1. BaTaNbO₆ [Cm, No. 8]: mTASK calculated band gap 4.72 eV
2. Ta₂As₃P [P1, No. 1]: DFT (r2SCAN) density of states within about 0.4 eV of the Fermi level 0.105 states/eV per atom, highest zone-centre vibration of the computed cell 365.9 cm⁻¹, energy of mixing from TaP2 and TaAs2 in the C2/m structure 9.238 meV/atom
3. Hf3Ti6CN2 [C2/m]: DFT (PBEsol) bulk modulus 150 GPa
4. MgCN2 [R-3m]: DFT (PBEsol) lowest optical phonon at the zone centre (negative if imaginary) 256.4 cm⁻¹, mean lattice thermal conductivity at 300 K 23.97 W/(m K), lattice thermal conductivity across the c axis at 300 K 22.63 W/(m K), lattice thermal conductivity along the c axis at 300 K 26.65 W/(m K), mean lattice thermal conductivity at 300 K with a single isotope of each element 24.71 W/(m K)